Computed values

SnEt4 adsorbed on bare Cu(111), molecularly adsorbed at 0.67 per nm² by r2SCAN+rVV10 -> shortest bond from adsorbate H to surface Cu 2.31 Å, largest change in C-H bond length on adsorption 0.010 Å